Simulation summary

- α-gallium mononitride, Mn-F pair (Mn(Ga)–F(N)), charge +2, spin 2, about Cs symmetry, nucleus: Ga with 4 N at 1.93 to 1.97 Å, 3.02 Å from the atom with the most spin, mean of 2 alike: PBEsol on HSE06 geometries ⁶⁹Ga quadrupolar coupling constant C_Q 9.90 MHz, net spin within the atom's Voronoi cell 0.015 electrons
- monoclinic gallia, vacancy-Hf pair (V(Ga)–Hf(Ga)), charge -1, spin 1/2, on the Ga site with 4 O at a mean 1.84 Å and the Ga site with 4 O at a mean 1.84 Å, about Cs symmetry, nucleus: Ga with 4 O at 1.83 to 1.86 Å, 3.27 Å from the atom with the most spin, mean of 2 alike: hybrid DFT (HSE06) (remark: this charge is never the stable one) ⁶⁹Ga quadrupolar coupling constant C_Q 13.7 MHz, asymmetry parameter of the electric-field-gradient (EFG) tensor 0.69, net spin within the atom's Voronoi cell -0.001 electrons